| Compound | Space group | Theory | Result |
|---|---|---|---|
| anticotunnite Na2S | - | r2SCAN | stiffness matrix element C44 5.0 GPa; stiffness matrix element C55 19.6 GPa; stiffness matrix element C66 18.0 GPa |
| rhombohedral ordered K0.5Na0.5PbCl3 | R3 | r2SCAN+rVV10 | stiffness matrix element C11 33.5 GPa; stiffness matrix element C12 24.0 GPa; stiffness matrix element C13 20.3 GPa; stiffness matrix element C33 23.9 GPa; stiffness matrix element C44 8.2 GPa; stiffness matrix element C14 -2.4 GPa |
| Fe5Co24 | I-43m | r2SCAN | stiffness matrix element C11 342 GPa; stiffness matrix element C12 144 GPa; stiffness matrix element C44 56.6 GPa |
| tetragonal TiSiAs | P4/nmm | r2SCAN | stiffness matrix element C11 272 GPa; stiffness matrix element C12 80.0 GPa; stiffness matrix element C13 59.3 GPa; stiffness matrix element C33 270 GPa; stiffness matrix element C44 84.5 GPa; stiffness matrix element C66 141 GPa |
| Yb(IO3)3·2H2O | P-1 | r2SCAN+rVV10 | stiffness matrix element C45 -3.6 GPa; stiffness matrix element C46 -3.6 GPa; stiffness matrix element C56 1.4 GPa |
| monoclinic La2BiO5 | C2 | r2SCAN | stiffness matrix element C46 -14.4 GPa |
| orthorhombic LaAsS3 | Pna2_1 | r2SCAN | stiffness matrix element C44 15.7 GPa; stiffness matrix element C55 21.5 GPa; stiffness matrix element C66 32.4 GPa |
| cubic Be3Mn4Si3O12Te | P-43n | r2SCAN+U | stiffness matrix element C11 167 GPa; stiffness matrix element C12 96.7 GPa; stiffness matrix element C44 54.4 GPa |
| tetragonal Ag2CdGeO4 | I-4 | r2SCAN | stiffness matrix element C16 5.7 GPa |
| monoclinic BaSiSe3 | C2/m | r2SCAN+rVV10 | stiffness matrix element C44 15.7 GPa; stiffness matrix element C55 16.6 GPa; stiffness matrix element C66 14.3 GPa; stiffness matrix element C15 6.2 GPa; stiffness matrix element C25 -2.4 GPa; stiffness matrix element C35 7.1 GPa |
| orthorhombic MnGaO3 | Cmcm | r2SCAN+U | stiffness matrix element C11 367 GPa; stiffness matrix element C12 152 GPa; stiffness matrix element C13 110 GPa; stiffness matrix element C22 285 GPa; stiffness matrix element C23 110 GPa; stiffness matrix element C33 288 GPa |
| C12H12N2O3 | P-1 | r2SCAN+rVV10 | stiffness matrix element C45 -0.3 GPa; stiffness matrix element C46 0.9 GPa; stiffness matrix element C56 0.5 GPa |
| trigonal Nb10Ga6C | P-31m | r2SCAN | stiffness matrix element C11 337 GPa; stiffness matrix element C12 123 GPa; stiffness matrix element C13 106 GPa; stiffness matrix element C33 292 GPa; stiffness matrix element C44 105 GPa; stiffness matrix element C15 19.4 GPa |
| orthorhombic CsSmZnTe3 | Cmcm | r2SCAN+rVV10 | stiffness matrix element C11 52.8 GPa; stiffness matrix element C12 13.5 GPa; stiffness matrix element C13 8.6 GPa; stiffness matrix element C22 26.7 GPa; stiffness matrix element C23 10.4 GPa; stiffness matrix element C33 66.6 GPa |
| triclinic VTeSe4 | P-1 | r2SCAN+rVV10 | stiffness matrix element C44 14.3 GPa; stiffness matrix element C55 12.2 GPa; stiffness matrix element C66 15.3 GPa; stiffness matrix element C14 0.1 GPa; stiffness matrix element C15 1.7 GPa; stiffness matrix element C16 2.3 GPa |
| tetragonal Y2CoNiC | P4/mmm | r2SCAN | stiffness matrix element C11 228 GPa; stiffness matrix element C12 53.1 GPa; stiffness matrix element C13 31.6 GPa; stiffness matrix element C33 339 GPa; stiffness matrix element C44 31.7 GPa; stiffness matrix element C66 50.3 GPa |